According to r²SCAN+rVV10, the (102) surface of SrZnAsF (space group P4/nmm) has an ionization potential of 3.6 eV.